Simulation summary

orthorhombic Sc₂Co₃Ir₃B₄ (Cmmm, orthorhombic) by PET-OMat-S (machine-learned potential) (remark: doubtful: the cell and its end members may not have kept one structure) → mixing enthalpy with respect to P6/mmm ScIr₃B₂ and P6/mmm ScCo₃B₂ 11.26 meV per atom
orthorhombic Sc₂Co₅IrB₄ (Cmmm, orthorhombic) by RPA@r²SCAN (remark: doubtful: the cell and its end members may not have kept one structure) → mixing enthalpy with respect to P6/mmm ScIr₃B₂ and P6/mmm ScCo₃B₂ -2.256 meV per atom